Relaxed structures from a DFT study of the reaction O-VOCl2* + H2O + H2O → O-VOCl(OH)* + HCl + H2O (co-reactant's ligand exchange; following O-H* + VOCl3 → O-VOCl2* + HCl; the grafted V is bonded to one O of the surface) on α-cristobalite SiO2(101) with 4.9 single silanols per nm²

They can include metastable forms and reference structures, such as a clean host or a free molecule. Learned potentials proposed many of the starting structures, and made any amorphous part.

A slab (Cl2H19O67Si32V), relaxed in r2SCAN+rVV10 with the first 40 atoms held:
121
Lattice="12.8567 0 0 -2.0524 12.6918 0 0 0 25" pbc="T T F"
H 7.08 2.814 6
H 3.353 5.987 6
H -0.375 9.16 6
H 8.755 12.333 6
H 1.73 0.184 6.474
H 10.859 3.357 6.474
H 7.132 6.53 6.474
H 3.405 9.703 6.474
O 5.86 1.102 7.332
O 2.133 4.275 7.332
O 11.262 7.448 7.332
O 7.535 10.621 7.332
Si 6.589 2.542 7.355
Si 2.862 5.715 7.355
Si -0.866 8.888 7.355
Si 8.264 12.061 7.355
Si 2.254 0.295 7.843
O 9.267 0.518 7.774
Si 11.383 3.467 7.843
O 5.539 3.691 7.774
Si 7.656 6.64 7.843
O 1.812 6.864 7.774
Si 3.929 9.813 7.843
O 10.941 10.037 7.774
O 0 2.816 7.898
O 9.129 5.989 7.898
O 5.402 9.162 7.898
O 1.675 12.335 7.898
Si 5.232 0.017 8.345
O 2.383 1.84 8.29
Si 1.505 3.19 8.345
O 11.512 5.013 8.29
Si 10.634 6.363 8.345
O 7.785 8.186 8.29
Si 6.907 9.536 8.345
O 4.058 11.358 8.29
O 7.806 2.577 8.414
O 4.078 5.75 8.414
O 0.351 8.923 8.414
O 9.481 12.096 8.414
Si 9.108 1.722 8.85
Si 1.644 8.066 8.85
Si 10.779 11.238 8.849
O 10.409 2.678 8.862
Si 5.377 4.892 8.855
O 6.679 5.848 8.864
O 2.955 9.012 8.867
O -0.773 12.191 8.864
O 5.265 0.636 9.833
O 1.544 3.836 9.82
O 10.691 7.011 9.815
O 6.906 10.117 9.858
O 1.386 7.514 10.345
O 10.558 10.67 10.343
O 8.941 1.161 10.354
O 5.19 4.322 10.357
O 0.145 2.118 11.215
O 9.199 5.34 11.176
Si 10.008 6.742 11.242
Si 4.621 0.36 11.284
Si 0.895 3.551 11.263
Si 6.293 9.897 11.337
O 1.812 11.62 11.256
O 5.451 8.512 11.374
O 3.584 1.551 11.624
O -0.152 4.728 11.613
O 9.001 7.954 11.576
O 5.32 11.139 11.69
Si 9.45 1.392 11.876
Si 5.672 4.5 11.894
Si 1.895 7.65 11.871
Si 11.093 10.847 11.86
O 3.362 6.989 11.985
O -0.294 10.201 12.001
O 10.913 0.762 12.113
O 7.16 3.915 12.108
O 9.568 2.959 12.25
Si 8.701 4.317 12.337
O 5.759 6.06 12.313
O 2.056 9.194 12.345
O -1.627 12.403 12.271
O 5.788 0.402 12.403
Si 12.467 1.1 12.367
O 2.062 3.576 12.383
O 11.151 6.721 12.384
Si 4.866 7.398 12.393
O 7.471 9.873 12.446
Si 1.228 10.59 12.37
O 8.39 0.644 12.834
Si 3.365 2.691 12.756
O 4.648 3.673 12.834
Si -0.394 5.851 12.756
O 0.875 6.852 12.84
Si 8.82 9.043 12.762
O 10.064 10.068 12.833
Si 5.096 12.311 12.782
O -0.168 1.807 13.818
O 8.917 5.057 13.779
O 1.354 11.332 13.806
O 4.95 7.927 13.934
H 8.809 7.273 14.105
H 0.727 1.745 14.18
O 3.001 1.986 14.176
H 9.795 4.957 14.172
O -0.748 5.132 14.171
O 8.685 8.232 14.173
H 3.38 1.117 14.348
H -0.407 4.241 14.314
H 4.258 8.514 14.281
O 4.917 11.669 14.255
H 1.868 10.896 14.505
H 6.101 7.713 15.354
H 7.528 8.202 15.582
Cl 7.428 11.283 15.713
Cl 3.295 9.862 15.854
V 5.235 11.201 15.923
O 6.735 7.908 16.07
O 4.821 12.405 16.819
H 6.188 8.984 16.85
O 5.701 9.79 17.326
H 4.902 9.424 17.728

A slab (Cl2H19O67Si32V), relaxed in r2SCAN+rVV10 with the first 40 atoms held:
121
Lattice="12.8567 0 0 -2.0524 12.6918 0 0 0 25" pbc="T T F"
H 7.08 2.814 6
H 3.353 5.987 6
H -0.375 9.16 6
H 8.755 12.333 6
H 1.73 0.184 6.474
H 10.859 3.357 6.474
H 7.132 6.53 6.474
H 3.405 9.703 6.474
O 5.86 1.102 7.332
O 2.133 4.275 7.332
O 11.262 7.448 7.332
O 7.535 10.621 7.332
Si 6.589 2.542 7.355
Si 2.862 5.715 7.355
Si -0.866 8.888 7.355
Si 8.264 12.061 7.355
Si 2.254 0.295 7.843
O 9.267 0.518 7.774
Si 11.383 3.467 7.843
O 5.539 3.691 7.774
Si 7.656 6.64 7.843
O 1.812 6.864 7.774
Si 3.929 9.813 7.843
O 10.941 10.037 7.774
O 0 2.816 7.898
O 9.129 5.989 7.898
O 5.402 9.162 7.898
O 1.675 12.335 7.898
Si 5.232 0.017 8.345
O 2.383 1.84 8.29
Si 1.505 3.19 8.345
O 11.512 5.013 8.29
Si 10.634 6.363 8.345
O 7.785 8.186 8.29
Si 6.907 9.536 8.345
O 4.058 11.358 8.29
O 7.806 2.577 8.414
O 4.078 5.75 8.414
O 0.351 8.923 8.414
O 9.481 12.096 8.414
Si 9.109 1.722 8.848
Si 5.378 4.889 8.847
Si 10.773 11.236 8.849
O 10.408 2.68 8.862
O 6.678 5.849 8.864
Si 1.652 8.067 8.855
O 2.955 9.021 8.864
O -0.774 12.185 8.866
O 5.241 0.642 9.834
O 1.544 3.829 9.823
O 10.682 7.003 9.823
O 6.89 10.191 9.826
O 8.949 1.147 10.347
O 5.191 4.273 10.327
O 10.504 10.652 10.328
O 1.493 7.502 10.366
O 0.169 2.11 11.245
O 9.266 5.3 11.219
Si 4.611 0.382 11.297
Si 0.915 3.546 11.278
Si 10.036 6.723 11.269
O 5.536 8.489 11.269
Si 6.294 9.922 11.298
O 1.807 11.642 11.28
O -0.122 4.735 11.63
O 9.001 7.907 11.622
O 3.593 1.576 11.673
O 5.255 11.074 11.747
Si 5.717 4.465 11.845
Si 11.082 10.801 11.832
Si 9.474 1.344 11.868
Si 1.969 7.689 11.902
O -0.305 10.146 11.882
O 7.197 3.861 12.049
O 10.94 0.72 12.091
O 5.838 6.038 12.188
O 3.45 7.086 12.161
O -1.615 12.354 12.245
O 9.593 2.904 12.271
Si 8.728 4.262 12.348
O 5.806 0.421 12.389
Si 12.493 1.058 12.367
O 2.083 3.592 12.392
O 11.204 6.739 12.39
Si 5.016 7.407 12.352
O 2.06 9.238 12.351
O 7.501 9.942 12.369
Si 1.173 10.599 12.355
O 8.423 0.56 12.805
Si 3.395 2.733 12.797
O 4.692 3.704 12.829
Si -0.34 5.871 12.763
Si 8.789 9.048 12.751
O 10.087 10.007 12.837
Si 5.08 12.293 12.796
O 0.941 6.865 12.851
O -0.143 1.722 13.836
O 8.888 4.969 13.809
O 1.093 11.29 13.802
O 5.266 7.992 13.861
H 6.185 8.122 14.142
H 0.742 1.631 14.213
H 9.745 4.854 14.236
O -0.669 5.18 14.198
O 8.389 8.339 14.164
O 3.046 2.129 14.254
H 8.747 7.461 14.333
O 4.871 11.731 14.317
H -0.289 4.312 14.369
H 1.756 11.139 14.503
H 3.723 1.625 14.733
H 3.979 8.121 14.976
H 2.455 7.875 15.157
O 5.152 0.756 15.606
O 3.211 8.32 15.554
H 3.081 9.844 15.674
O 2.856 10.833 15.793
V 4.351 12.511 15.828
Cl 8.019 1.266 15.957
H 2.416 10.88 16.651
Cl 4.529 11.808 17.911

A slab (Cl2H19O67Si32V), relaxed in r2SCAN+rVV10 with the first 40 atoms held:
121
Lattice="12.8567 0 0 -2.0524 12.6918 0 0 0 25" pbc="T T F"
H 7.08 2.814 6
H 3.353 5.987 6
H -0.375 9.16 6
H 8.755 12.333 6
H 1.73 0.184 6.474
H 10.859 3.357 6.474
H 7.132 6.53 6.474
H 3.405 9.703 6.474
O 5.86 1.102 7.332
O 2.133 4.275 7.332
O 11.262 7.448 7.332
O 7.535 10.621 7.332
Si 6.589 2.542 7.355
Si 2.862 5.715 7.355
Si -0.866 8.888 7.355
Si 8.264 12.061 7.355
Si 2.254 0.295 7.843
O 9.267 0.518 7.774
Si 11.383 3.467 7.843
O 5.539 3.691 7.774
Si 7.656 6.64 7.843
O 1.812 6.864 7.774
Si 3.929 9.813 7.843
O 10.941 10.037 7.774
O 0 2.816 7.898
O 9.129 5.989 7.898
O 5.402 9.162 7.898
O 1.675 12.335 7.898
Si 5.232 0.017 8.345
O 2.383 1.84 8.29
Si 1.505 3.19 8.345
O 11.512 5.013 8.29
Si 10.634 6.363 8.345
O 7.785 8.186 8.29
Si 6.907 9.536 8.345
O 4.058 11.358 8.29
O 7.806 2.577 8.414
O 4.078 5.75 8.414
O 0.351 8.923 8.414
O 9.481 12.096 8.414
Si 9.108 1.722 8.852
O 10.409 2.677 8.862
Si 5.376 4.891 8.85
O 6.679 5.847 8.864
Si 1.651 8.065 8.859
O 2.953 9.022 8.862
Si 10.776 11.237 8.852
O -0.774 12.189 8.865
O 5.253 0.646 9.828
O 1.524 3.828 9.826
O 10.689 7.015 9.813
O 6.901 10.16 9.837
O 5.177 4.296 10.339
O 10.535 10.669 10.344
O 8.934 1.175 10.362
O 1.477 7.509 10.368
O 9.185 5.345 11.168
Si 9.988 6.751 11.231
O 1.714 11.694 11.244
Si 4.572 0.407 11.267
O 0.1 2.149 11.254
Si 0.865 3.577 11.272
O 5.408 8.547 11.285
Si 6.24 9.936 11.292
O 8.963 7.958 11.542
O 3.566 1.629 11.585
O -0.164 4.778 11.606
O 5.277 11.179 11.653
Si 9.408 1.406 11.895
Si 5.651 4.522 11.87
Si 1.914 7.715 11.919
Si 11.038 10.85 11.873
O -0.349 10.219 12.036
O 7.133 3.929 12.111
O 10.868 0.782 12.158
O 5.761 6.095 12.21
O 3.378 7.1 12.207
O 9.53 2.974 12.275
Si 8.672 4.337 12.335
O 2.019 9.278 12.315
O -1.693 12.407 12.278
O 5.73 0.429 12.395
Si 12.425 1.118 12.396
O 2.027 3.614 12.397
O 11.118 6.753 12.384
Si 4.931 7.467 12.404
O 7.413 9.888 12.408
Si 1.172 10.652 12.368
Si 3.343 2.738 12.746
Si -0.409 5.903 12.748
Si 8.749 9.045 12.72
O 8.331 0.66 12.836
O 4.615 3.737 12.832
O 0.845 6.917 12.837
O 10.005 10.05 12.837
Si 5.035 12.33 12.767
O 8.88 5.11 13.765
O 1.312 11.405 13.799
O -0.187 1.799 13.854
O 5.222 8.064 13.892
H 8.665 7.231 14.021
H 6.159 8.14 14.117
O 8.493 8.185 14.104
H 0.719 1.752 14.191
O 3.001 2 14.155
H 9.758 5.013 14.161
O -0.767 5.189 14.167
O 4.816 11.668 14.226
H 3.372 1.121 14.299
H -0.38 4.325 14.345
H 1.813 10.955 14.501
Cl 7.36 11.08 15.562
V 5.127 10.977 15.81
H 8.26 8.342 15.882
Cl 3.103 9.882 15.894
O 7.946 8.197 16.798
H 4.952 8.598 16.815
H 6.56 8.868 16.827
O 5.63 9.283 16.839
O 4.888 12.103 16.859
H 8.538 8.715 17.352

A slab (Cl2H19O67Si32V), relaxed in r2SCAN+rVV10 with the first 40 atoms held:
121
Lattice="12.8567 0 0 -2.0524 12.6918 0 0 0 25" pbc="T T F"
H 7.08 2.814 6
H 3.353 5.987 6
H -0.375 9.16 6
H 8.755 12.333 6
H 1.73 0.184 6.474
H 10.859 3.357 6.474
H 7.132 6.53 6.474
H 3.405 9.703 6.474
O 5.86 1.102 7.332
O 2.133 4.275 7.332
O 11.262 7.448 7.332
O 7.535 10.621 7.332
Si 6.589 2.542 7.355
Si 2.862 5.715 7.355
Si -0.866 8.888 7.355
Si 8.264 12.061 7.355
Si 2.254 0.294 7.843
O 9.266 0.518 7.774
Si 11.383 3.467 7.843
O 5.539 3.691 7.774
Si 7.656 6.64 7.843
O 1.812 6.864 7.774
Si 3.929 9.813 7.843
O 10.942 10.037 7.774
O 0 2.816 7.898
O 9.129 5.989 7.898
O 5.402 9.162 7.898
O 1.675 12.335 7.898
Si 5.232 0.017 8.345
O 2.383 1.84 8.29
Si 1.505 3.19 8.345
O 11.512 5.013 8.29
Si 10.634 6.363 8.345
O 7.785 8.186 8.29
Si 6.907 9.536 8.345
O 4.058 11.358 8.29
O 7.806 2.577 8.414
O 4.078 5.75 8.414
O 0.351 8.923 8.414
O 9.48 12.096 8.414
Si 9.108 1.721 8.849
Si 5.378 4.889 8.848
Si 10.774 11.238 8.847
O 10.407 2.679 8.862
O 6.677 5.85 8.864
Si 1.654 8.066 8.861
O 2.954 9.024 8.862
O -0.775 12.187 8.866
O 5.247 0.653 9.83
O 1.53 3.828 9.827
O 10.655 7.017 9.82
O 6.915 10.165 9.83
O 8.946 1.145 10.349
O 5.196 4.269 10.327
O 10.506 10.66 10.328
O 1.509 7.512 10.376
O 9.172 5.38 11.227
O 1.712 11.717 11.243
Si 4.569 0.428 11.276
O 0.082 2.177 11.259
Si 0.868 3.593 11.275
Si 9.979 6.782 11.26
O 5.424 8.587 11.321
Si 6.248 9.978 11.282
O 3.576 1.654 11.613
O -0.145 4.811 11.6
O 8.968 7.995 11.603
O 5.266 11.223 11.581
Si 11.05 10.857 11.838
Si 9.431 1.396 11.874
Si 5.677 4.519 11.851
Si 1.939 7.738 11.927
O -0.348 10.194 11.951
O 7.148 3.917 12.125
O 5.788 6.102 12.131
O 10.884 0.761 12.157
O 9.56 2.968 12.209
O -1.653 12.418 12.214
O 3.407 7.143 12.252
O 2.028 9.304 12.311
Si 1.15 10.662 12.343
O 5.732 0.444 12.406
Si 12.443 1.111 12.383
O 2.021 3.616 12.41
Si 8.69 4.318 12.359
O 11.135 6.785 12.391
Si 4.974 7.465 12.405
O 7.425 9.994 12.393
Si -0.391 5.932 12.745
Si 8.74 9.127 12.738
Si 5.046 12.343 12.725
O 8.342 0.67 12.823
Si 3.357 2.773 12.769
O 4.625 3.777 12.827
O 0.869 6.939 12.842
O 10.025 10.098 12.841
O 8.913 4.983 13.829
O 1.203 11.416 13.77
O -0.159 1.748 13.858
O 5.379 7.973 13.909
H 6.333 7.885 14.07
H 0.746 1.684 14.194
O 3.032 2.092 14.204
H 9.815 4.926 14.175
O -0.748 5.217 14.164
O 8.366 8.418 14.167
O 4.91 11.573 14.152
H -0.302 4.391 14.377
H 8.866 7.634 14.417
H 3.62 1.408 14.547
H 1.579 10.944 14.53
H 5.449 9.175 15.398
O 5.389 0.157 15.801
H 6.685 10.023 15.76
V 4.39 11.685 15.825
Cl 2.909 9.912 15.865
O 5.794 9.804 16.059
Cl 8.275 0.072 16.573
O 4.27 11.255 17.952
H 4.053 10.319 18.051
H 5.158 11.393 18.308

A slab (ClH16O66Si32V), relaxed in r2SCAN+rVV10 with the first 40 atoms held:
116
Lattice="12.8567 0 0 -2.0524 12.6918 0 0 0 25" pbc="T T F"
H 7.08 2.814 6
H 3.353 5.987 6
H -0.375 9.16 6
H 8.755 12.333 6
H 1.73 0.184 6.474
H 10.859 3.357 6.474
H 7.132 6.53 6.474
H 3.405 9.703 6.474
O 5.86 1.102 7.332
O 2.133 4.275 7.332
O 11.262 7.448 7.332
O 7.535 10.621 7.332
Si 6.589 2.542 7.355
Si 2.862 5.715 7.355
Si -0.866 8.888 7.355
Si 8.264 12.061 7.355
Si 2.254 0.295 7.843
O 9.267 0.518 7.774
Si 11.383 3.467 7.843
O 5.539 3.691 7.774
Si 7.656 6.64 7.843
O 1.812 6.864 7.774
Si 3.929 9.813 7.843
O 10.941 10.037 7.774
O 0 2.816 7.898
O 9.129 5.989 7.898
O 5.402 9.162 7.898
O 1.675 12.335 7.898
Si 5.232 0.017 8.345
O 2.383 1.84 8.29
Si 1.505 3.19 8.345
O 11.512 5.013 8.29
Si 10.634 6.363 8.345
O 7.785 8.186 8.29
Si 6.907 9.536 8.345
O 4.058 11.358 8.29
O 7.806 2.577 8.414
O 4.078 5.75 8.414
O 0.351 8.923 8.414
O 9.481 12.096 8.414
Si 9.11 1.723 8.845
Si 10.774 11.236 8.85
O 10.408 2.68 8.862
Si 5.378 4.893 8.854
O 6.679 5.85 8.863
Si 1.648 8.064 8.852
O 2.953 9.019 8.866
O -0.773 12.185 8.866
O 5.253 0.621 9.846
O 1.542 3.83 9.825
O 10.672 7.021 9.814
O 6.913 10.157 9.834
O 8.951 1.15 10.345
O 1.448 7.482 10.346
O 10.511 10.662 10.334
O 5.201 4.325 10.357
O 0.16 2.116 11.24
O 9.197 5.36 11.194
Si 4.608 0.389 11.307
Si 0.9 3.556 11.275
Si 9.998 6.765 11.25
O 5.472 8.548 11.339
Si 6.285 9.95 11.3
O 1.756 11.675 11.309
O 3.613 1.612 11.646
O -0.149 4.736 11.619
O 8.982 7.966 11.598
O 5.3 11.186 11.632
Si 11.065 10.819 11.846
Si 9.468 1.401 11.859
Si 5.694 4.529 11.888
Si 1.924 7.664 11.881
O -0.327 10.154 11.925
O 10.922 0.759 12.114
O 7.171 3.922 12.117
O 3.4 7.049 12.099
O 9.589 2.969 12.211
Si 8.715 4.319 12.344
O 5.8 6.098 12.27
O 2.048 9.222 12.293
O -1.631 12.373 12.255
O 5.779 0.41 12.432
Si 12.481 1.08 12.374
O 2.062 3.597 12.4
O 11.157 6.746 12.377
Si 4.928 7.448 12.398
O 7.466 9.968 12.399
Si 1.171 10.581 12.355
Si -0.389 5.874 12.748
O 8.394 0.674 12.819
Si 3.385 2.746 12.784
O 4.659 3.742 12.847
O 0.888 6.865 12.831
Si 8.764 9.074 12.761
O 10.055 10.044 12.846
Si 5.111 12.336 12.752
O -0.151 1.752 13.839
O 8.939 5.009 13.804
O 1.226 11.233 13.832
O 5.033 8.06 13.917
H 0.741 1.679 14.207
O 3.034 2.075 14.219
H 9.838 4.954 14.158
O -0.758 5.176 14.171
O 8.396 8.342 14.165
O 5.032 11.624 14.214
H 8.74 7.454 14.312
H 5.93 8.169 14.262
H -0.348 4.329 14.375
H 1.594 10.679 14.533
H 3.594 1.378 14.578
H 3.758 9.077 14.897
O 3.22 9.769 15.342
V 4.121 11.253 15.656
O 3.046 12.366 15.941
Cl 5.448 11.022 17.339

A slab (ClH16O66Si32V), relaxed in r2SCAN+rVV10 with the first 40 atoms held:
116
Lattice="12.8567 0 0 -2.0524 12.6918 0 0 0 25" pbc="T T F"
H 7.08 2.814 6
H 3.353 5.987 6
H -0.375 9.16 6
H 8.755 12.333 6
H 1.73 0.184 6.474
H 10.859 3.357 6.474
H 7.132 6.53 6.474
H 3.405 9.703 6.474
O 5.86 1.102 7.332
O 2.133 4.275 7.332
O 11.262 7.448 7.332
O 7.535 10.621 7.332
Si 6.589 2.542 7.355
Si 2.862 5.715 7.355
Si -0.866 8.888 7.355
Si 8.264 12.061 7.355
Si 2.254 0.295 7.843
O 9.267 0.518 7.774
Si 11.383 3.467 7.843
O 5.539 3.691 7.774
Si 7.656 6.64 7.843
O 1.812 6.864 7.774
Si 3.929 9.813 7.843
O 10.941 10.037 7.774
O 0 2.816 7.898
O 9.129 5.989 7.898
O 5.402 9.162 7.898
O 1.675 12.335 7.898
Si 5.232 0.017 8.345
O 2.383 1.84 8.29
Si 1.505 3.19 8.345
O 11.512 5.013 8.29
Si 10.634 6.363 8.345
O 7.785 8.186 8.29
Si 6.907 9.536 8.345
O 4.058 11.358 8.29
O 7.806 2.577 8.414
O 4.078 5.75 8.414
O 0.351 8.923 8.414
O 9.481 12.096 8.414
Si 9.109 1.722 8.845
Si 1.644 8.066 8.844
Si 10.781 11.239 8.849
O 10.407 2.679 8.861
Si 5.376 4.889 8.853
O 6.676 5.85 8.865
O 2.956 9.012 8.869
O -0.771 12.192 8.863
O 5.282 0.636 9.834
O 1.568 3.854 9.81
O 10.654 7.003 9.827
O 6.877 10.128 9.854
O 8.961 1.122 10.334
O 5.183 4.289 10.34
O 1.382 7.498 10.331
O 10.591 10.669 10.346
O 0.202 2.113 11.183
Si 4.678 0.357 11.299
Si 0.937 3.552 11.256
O 9.233 5.377 11.301
Si 10.053 6.768 11.307
O 1.92 11.594 11.295
Si 6.352 9.922 11.367
O 5.583 8.502 11.492
O -0.118 4.71 11.626
O 3.608 1.512 11.652
O 9.08 7.989 11.701
Si 9.523 1.381 11.832
Si 1.961 7.608 11.83
Si -1.678 10.857 11.845
O 5.331 11.114 11.776
Si 5.725 4.435 11.86
O 3.44 6.96 11.858
O 7.203 3.816 12.01
O -0.21 10.198 11.959
O 10.982 0.731 12.055
O 9.649 2.949 12.164
O -1.527 12.417 12.236
Si 12.528 1.092 12.328
O 5.831 5.998 12.268
O 2.135 9.144 12.324
O 5.859 0.444 12.405
O 2.112 3.57 12.367
Si 8.719 4.26 12.36
O 11.257 6.744 12.384
Si 4.926 7.318 12.371
O 7.587 10.016 12.397
Si 1.312 10.541 12.369
O 8.478 0.65 12.821
Si 3.401 2.679 12.76
O 4.703 3.634 12.827
Si -0.319 5.84 12.77
O 0.986 6.802 12.834
Si 8.886 9.139 12.822
Si 5.162 12.355 12.799
O 10.176 10.114 12.86
O -0.137 1.798 13.785
O 1.443 11.215 13.842
O 8.767 4.805 13.877
O 4.852 7.741 13.956
H 0.757 1.759 14.154
O 3.021 2.004 14.193
O -0.637 5.143 14.198
H 9.601 5.117 14.243
H -0.425 4.207 14.29
H 4.023 8.14 14.254
O 8.651 8.444 14.258
O 5.016 11.824 14.335
H 3.426 1.156 14.402
H 1.942 10.714 14.502
H 8.13 8.922 14.911
H 5.856 8.653 14.953
O 6.15 9.476 15.432
O 3.495 9.857 15.361
V 4.864 10.638 15.598
Cl 4.873 11.556 17.54

A slab (ClH16O66Si32V), relaxed in r2SCAN+rVV10 with the first 40 atoms held:
116
Lattice="12.8567 0 0 -2.0524 12.6918 0 0 0 25" pbc="T T F"
H 7.08 2.814 6
H 3.353 5.987 6
H -0.375 9.16 6
H 8.755 12.333 6
H 1.73 0.184 6.474
H 10.859 3.357 6.474
H 7.132 6.53 6.474
H 3.405 9.703 6.474
O 5.86 1.102 7.332
O 2.133 4.275 7.332
O 11.262 7.448 7.332
O 7.535 10.621 7.332
Si 6.589 2.542 7.355
Si 2.862 5.715 7.355
Si -0.866 8.888 7.355
Si 8.264 12.061 7.355
Si 2.254 0.295 7.843
O 9.267 0.518 7.774
Si 11.383 3.467 7.843
O 5.539 3.691 7.774
Si 7.656 6.64 7.843
O 1.812 6.864 7.774
Si 3.929 9.813 7.843
O 10.941 10.037 7.774
O 0 2.816 7.898
O 9.129 5.989 7.898
O 5.402 9.162 7.898
O 1.675 12.335 7.898
Si 5.232 0.017 8.345
O 2.383 1.84 8.29
Si 1.505 3.19 8.345
O 11.512 5.013 8.29
Si 10.634 6.363 8.345
O 7.785 8.186 8.29
Si 6.907 9.536 8.345
O 4.058 11.358 8.29
O 7.806 2.577 8.414
O 4.078 5.75 8.414
O 0.351 8.923 8.414
O 9.481 12.096 8.414
Si 9.11 1.723 8.844
Si 1.642 8.063 8.847
O 10.408 2.68 8.861
Si 5.377 4.891 8.855
O 6.677 5.851 8.863
O 2.954 9.011 8.868
Si 10.782 11.238 8.851
O -0.773 12.194 8.864
O 5.27 0.625 9.842
O 1.557 3.848 9.814
O 10.647 7.031 9.817
O 6.899 10.127 9.849
O 8.96 1.144 10.343
O 5.213 4.292 10.348
O 1.353 7.485 10.322
O 10.599 10.664 10.351
O 0.183 2.12 11.204
O 9.221 5.372 11.232
Si 4.654 0.371 11.309
Si 0.92 3.559 11.26
Si 10.03 6.771 11.279
Si 6.32 9.937 11.341
O 1.863 11.627 11.326
O 5.548 8.531 11.483
O -0.141 4.719 11.619
O 3.612 1.555 11.652
O 9.024 7.964 11.704
O 5.325 11.169 11.678
Si 9.502 1.399 11.847
O 3.427 6.941 11.791
Si 1.959 7.601 11.816
Si 5.716 4.49 11.878
Si -1.692 10.854 11.858
O -0.231 10.201 12.023
O 10.958 0.751 12.088
O 7.199 3.886 12.097
O 9.629 2.967 12.196
Si 12.51 1.098 12.35
O 5.818 6.052 12.263
O 2.123 9.146 12.267
O -1.563 12.414 12.251
O 5.832 0.442 12.424
O 2.089 3.589 12.377
Si 8.734 4.303 12.353
O 11.222 6.759 12.371
Si 4.872 7.36 12.387
O 7.548 10.037 12.393
Si 1.308 10.533 12.391
Si -0.343 5.863 12.749
O 8.443 0.672 12.824
Si 3.395 2.717 12.763
O 4.689 3.682 12.834
O 0.966 6.809 12.823
Si 8.839 9.15 12.785
Si 5.147 12.349 12.763
O 10.139 10.096 12.855
O -0.137 1.792 13.809
O 8.938 4.959 13.83
O 4.61 7.79 13.907
O 1.491 11.172 13.872
H 0.761 1.75 14.165
O 3.017 2.045 14.198
H 9.84 4.928 14.176
O -0.725 5.17 14.172
O 8.5 8.558 14.274
O 5.052 11.694 14.251
H -0.347 4.303 14.356
H 3.491 1.249 14.46
H 8.706 7.635 14.454
H 5.269 8.17 14.509
H 1.963 10.666 14.545
H 7.038 9.31 15.205
O 6.111 9.325 15.528
V 5.04 10.721 15.688
O 3.582 10.158 15.895
Cl 5.599 11.925 17.38

A slab (ClH16O66Si32V), relaxed in r2SCAN+rVV10 with the first 40 atoms held:
116
Lattice="12.8567 0 0 -2.0524 12.6918 0 0 0 25" pbc="T T F"
H 7.08 2.814 6
H 3.353 5.987 6
H -0.375 9.16 6
H 8.755 12.333 6
H 1.73 0.184 6.474
H 10.859 3.357 6.474
H 7.132 6.53 6.474
H 3.405 9.703 6.474
O 5.86 1.102 7.332
O 2.133 4.275 7.332
O 11.262 7.448 7.332
O 7.535 10.621 7.332
Si 6.589 2.542 7.355
Si 2.862 5.715 7.355
Si -0.866 8.888 7.355
Si 8.264 12.061 7.355
Si 2.254 0.294 7.843
O 9.266 0.518 7.774
Si 11.383 3.467 7.843
O 5.539 3.691 7.774
Si 7.656 6.64 7.843
O 1.812 6.864 7.774
Si 3.929 9.813 7.843
O 10.942 10.037 7.774
O 0 2.816 7.898
O 9.129 5.989 7.898
O 5.402 9.162 7.898
O 1.675 12.335 7.898
Si 5.232 0.017 8.345
O 2.383 1.84 8.29
Si 1.505 3.19 8.345
O 11.512 5.013 8.29
Si 10.634 6.363 8.345
O 7.785 8.186 8.29
Si 6.907 9.536 8.345
O 4.058 11.358 8.29
O 7.806 2.577 8.414
O 4.078 5.75 8.414
O 0.351 8.923 8.414
O 9.48 12.096 8.414
Si 9.11 1.722 8.846
Si 10.774 11.236 8.85
O 10.408 2.68 8.863
Si 5.378 4.892 8.854
O 6.678 5.85 8.863
Si 1.648 8.064 8.851
O 2.953 9.019 8.865
O -0.774 12.187 8.865
O 5.253 0.624 9.844
O 1.539 3.831 9.825
O 10.667 7.02 9.816
O 6.914 10.161 9.831
O 8.949 1.145 10.343
O 1.451 7.482 10.346
O 10.521 10.659 10.334
O 5.201 4.321 10.355
O 0.153 2.129 11.249
O 9.196 5.367 11.209
Si 4.61 0.398 11.307
Si 0.898 3.566 11.278
Si 9.998 6.771 11.257
O 5.476 8.553 11.338
Si 6.284 9.957 11.298
O 1.754 11.687 11.313
O 3.617 1.624 11.645
O -0.145 4.751 11.624
O 8.986 7.976 11.605
O 5.296 11.191 11.627
Si 11.074 10.825 11.846
Si 9.469 1.395 11.856
Si 5.7 4.528 11.884
Si 1.933 7.67 11.878
O -0.319 10.16 11.941
O 10.923 0.753 12.107
O 7.174 3.916 12.112
O 3.408 7.051 12.098
O 9.594 2.965 12.199
O -1.622 12.382 12.245
Si 8.718 4.312 12.348
O 5.811 6.1 12.256
O 2.06 9.229 12.282
O 5.781 0.42 12.431
Si 12.479 1.082 12.374
O 2.062 3.607 12.4
O 11.16 6.758 12.381
Si 4.938 7.447 12.391
O 7.467 9.981 12.395
Si 1.182 10.587 12.359
O 8.396 0.672 12.82
Si 3.386 2.757 12.782
O 4.661 3.752 12.848
Si -0.384 5.891 12.751
O 0.895 6.879 12.833
Si 8.765 9.092 12.762
O 10.06 10.057 12.847
Si 5.109 12.338 12.752
O -0.16 1.738 13.846
O 8.938 4.978 13.817
O 1.257 11.231 13.84
O 5.05 8.049 13.914
H 0.73 1.663 14.217
O 3.035 2.087 14.218
H 9.834 4.919 14.173
O -0.749 5.203 14.18
O 8.386 8.376 14.172
O 5.023 11.622 14.209
H 5.948 8.152 14.261
H -0.293 4.391 14.421
H 8.796 7.529 14.375
H 1.619 10.665 14.535
H 3.598 1.392 14.576
H 3.778 9.038 14.869
O 3.24 9.724 15.328
V 4.162 11.188 15.666
O 3.104 12.289 16.042
Cl 5.551 10.87 17.285
